Ag2GaSn in P4/mmm was studied in HISS, where its density of states within about 0.2 eV of the Fermi level equals 0.260 states/eV per atom and its mean Fermi velocity equals 13.68 10⁵ m/s.